Compound & System & Theory & Remark & Domain-wall motion barrier without the defect, for the same wall area [eV] \\
\hline
Si substituting for Hf paired with an O vacancy at the 180° domain wall on (010) in polar orthorhombic (Pca2₁) HfO₂ & tetragonal order retained and polar layers in registry across the DW, defect charge 0, sites (0, 0, 0) and (0.25, -0.25, 0.25) of the nonpolar reference cell, O site coordination 3, 1 pair/53 Å² of DW, DW propagation by intra-tetrahedral O displacement & r2SCAN on r2SCAN+rVV10 geometries & not checked against measurements & 0.282 \\